Calculated properties

amorphous HfO<sub>2</sub> with 6.7 OH/nm², reaction [C6H6N]* + GaCl3 → Cl* + [C6H6N]GaCl2 at a full inhibitor layer of aniline (bound by aniline + OH* → C6H6N* + H2O; 4.2 per nm²), 1.19 nm² surface unit cell
functional: r2SCAN+rVV10
remark: not checked against measurements; one patch of a glass that a learned potential made
reaction energy including product desorption, relative to the separated reactants: -0.15 eV

amorphous SiO<sub>2</sub> with 4.1 OH/nm², reaction O-H* + AlHMe2 → O-AlHMe* + CH4 (AlHMe2 = hydridodimethylaluminium) at a full inhibitor layer of (dimethylamino)trimethylsilane (bound by SiMe3(NMe2) + H* → SiC3H9* + C2H7N; 2.8 per nm²), 1.45 nm² surface unit cell
functional: optB88-vdW//r2SCAN+rVV10
remark: not checked against measurements; one patch of a glass that a learned potential made; the slab has a lower form
transition-state level, with the zero of energy at the separated reactants: 0.02 eV
activation barrier relative to the adsorbed state: 0.81 eV
shift of the transition-state energy by the inhibitor, inhibited less uninhibited surface, each at its best site: 0.94 eV
reaction energy to the adsorbed products, relative to the separated reactants: -1.99 eV
reaction energy including product desorption, relative to the separated reactants: -2.04 eV

TiN(111), with a full layer of O in the places of the next N, and H on one O in three, carrying the product of O-H* + Ru(dmbd)(CO)3 → O-Ru(CO)3(dmbd·H)*, reaction Ru(CO)3(dmbd·H)* + H2 → Ru(CO)2(dmbd·H)(H2)* + CO, 0.93 nm² surface unit cell
functional: r2SCAN+rVV10
remark: not checked against measurements
transition-state level, with the zero of energy at the separated reactants: 0.48 eV
reaction energy including product desorption, relative to the separated reactants: 0.72 eV

bare Ru(0001), reaction C8H10N* + H2O → PhNMe2 + OH* at a full inhibitor layer of N,N-dimethylaniline (bound by PhNMe2 → C8H10N* + ½ H2; 1.9 per nm²), 1.57 nm² cell
functional: RPBE//r2SCAN+rVV10
remark: r2SCAN+rVV10 missed its lab check on layers' densities and losses
reaction energy to the adsorbed products, relative to the separated reactants: 0.10 eV
reaction energy including product desorption, relative to the separated reactants: -1.16 eV
product desorption energy: -1.26 eV